We ran r²SCAN+rVV10 on In2BiTe (I4_1/amd) and found that its volume is 29.8 Å³/atom.

We ran DD-r²SCANH with spin-orbit coupling on In6TeO12 (R-3) and found that its calculated band gap is 3.81 eV.

When Li2Zn2W2O9 (P-3c1) is calculated with DFT (r2SCAN), the share of the equilibrium shape on {0001} is 41.1 %.

We ran DFT (r2SCAN) on the (10-11) U2GaAl3 surface (R-3m) and found that its surface energy is 1.35 J/m2.